Within DFT (PBEsol), TaWSi4 (Cmmm) ([001] axis strained uniaxially by -0.75%) is found to have a calculated electronic band gap of 0.0 eV.
SnGe3O8 (Cmmm) (-3% uniaxial strain along [001]) was studied in r2SCAN+D3(BJ), where its calculated electronic band gap equals 2.3 eV.
Li3ScF2Cl4 (I4/mmm) was studied in DFT (PBE), where its calculated electronic band gap equals 4.0 eV.
GeSi2C3 (P3m1) was studied in HSE06+D3(BJ), where its calculated electronic band gap equals 2.2 eV.